* TiHfCN (Pmm2): DFT (r2SCAN) electronic density of states near the Fermi level (within about 0.4 eV) 0.272 states/eV per atom
* tetragonal cesium strontium chloride, point defect I_Cl (2-fold site), sublattice concentration 1/18: hybrid DFT (HSE06) lattice parameter a 7.890 Å, unit-cell parameter c 5.905 Å, doped-site bond distance d_avg, averaged over the 2 nearest neighbours 3.190 Å, volume change per atom 1.929 %
* ZrCuGe (I4/mmm), point defect In_Ge, sublattice concentration 1/10: DFT (r2SCAN) electronic density of states near the Fermi level (within about 0.4 eV) 0.361 states/eV per atom
* ScAsS (P4/nmm), (100) face, film 10.9 angstroms in thickness: hybrid DFT (HSE06) theoretical minimum direct energy gap 1.040 eV